When antipolar orthorhombic (Pbca) Hf0.5Zr0.5O2 doped with 6.25 cat.% Mg, charge-compensated by oxygen vacancies on 3.12% of the O sites (polar-phase (111) in-plane lattice, ε_∥ = 0%, this phase in its lowest-energy epitaxial orientation, single quasirandom Hf15Zr15Mg2O62 supercell) is calculated with r2SCAN+rVV10, the crystal volume per cation-sublattice site is 33.26 Å^3 and the in-plane film stress, averaged over the two in-plane directions (tensile > 0) is 0.8 GPa.

We ran r2SCAN+rVV10 on polar orthorhombic (Pca21) Hf0.5Zr0.5O2 with Ba on 3.12% of the cation sites and compensating vacancies on 1.56% of the O sites (clamped to the polar phase's (001) plane at +3% biaxial strain, in its own lowest orientation, one quasi-random Zr16Hf15BaO63 cell) and found that its crystal volume per cation-sublattice site is 35.00 Å^3 and its in-plane film stress, averaged over the two in-plane directions (tensile > 0) is 7.7 GPa.